First-principles data

Calculations on Pd3Au2In2 [C2/m] with DFT (PBEsol) yield an enthalpy of formation of -0.4 eV per atom.
Calculations on BiSnAu [C2] with r2SCAN meta-GGA yield a crystal density of 10.68 g cm⁻³, a mean NN distance of 2.792 Å, a lattice parameter along the a axis of 6.822 Å, a unit cell dimension b of 7.172 Å, a c-axis lattice parameter of 7.411 Å and a lattice parameter β (conventional cell) of 115.9 degrees.
Calculations on Cd$_{6}$Se$_{4}$TeS [C222] with DFT (PBEsol) yield a computed minimum direct band gap of 0.497 eV.
With DFT (PBEsol), we obtain for Zr$_{2}$WNbS$_{8}$ [P3m1] (at 0.5 GPa) a near-Fermi-level density of states (DOS, window half-width ≈ 0.4 eV) of 0.360 states/eV per atom.